Calculated properties

orthorhombic BeCd<sub>2</sub>SSe<sub>2</sub> in Imm2, (010) slab, 6.1 Å thin film by SCAN => electron affinity χ 3.73 eV